Simulation summary

Crystal  Space group  System  Method  Remark  Result  experiment
TaFe4Al3  P4/mmm  -  r²SCAN  -  volume 12.7 Å³/atom  -
TiGeO4  Cmmm  neutral H interstitial defect (H_i), 24 atoms per supercell  LDA  -  calculated widest gap near the Fermi level 1.377 eV; calculated gap between filled and empty levels 0.000 eV  -
Mn2SnF6  P-31m  neutral F vacancy, 27-atom cell  DD-PBE0  -  calculated gap between filled and empty levels 2.734 eV; net spin moment of the cell 29 μB; largest spin moment on one atom 4.657 μB  -
GdScO3  P2_1/m  -  GGA-PBEsol  doubtful  hole mass (harmonic mean over directions) 3.820 m_e  -
Ag3CuIn  Pnma  (100) face, 13.9-Å-thick slab  GGA-PBEsol  -  surface energy 1.23 J/m2  -
Sc4Rh2CuZn  R-3m  (10-10) surface, 6.6 Å film  HSE06  -  work function 3.36 eV  -
polar orthorhombic ZrO2  -  (110) face, 3.6-Å-thick slab  HSE06  -  surface energy 1.10 J/m2  ZrO2 (amorphous): mean surface energy = 0.7 J/m² (surface enthalpy, derived from calorimetric data)
Mg4PbP2As2  P4/mmm  neutral vacant Pb site (Va_Pb), vs. pure elements, 36 atoms/cell  MACE-MPA-0 (machine-learned potential)  -  formation energy 1.93 eV  -